Computed values

loss of one H atom from adsorbed Ru(C2H5)Cl(CO)3 to the Ru(0001) surface, leaving Ru(C2H4)Cl(CO)3* and H*
functional: optB88-vdW//rev-vdW-DF2
remark: this method puts whole depositions too far uphill; a ligand is bound by another atom than usual
energy of reaction with all species adsorbed separately: -0.52 eV

reaction Mo(acac)* + O* → Mo* + CH3C(O)2CHC(CH3)O* on Mo(110), acac: acetylacetonate
functional: rev-vdW-DF2
remark: this method puts whole depositions too far uphill
energy of reaction with all species adsorbed separately: 1.17 eV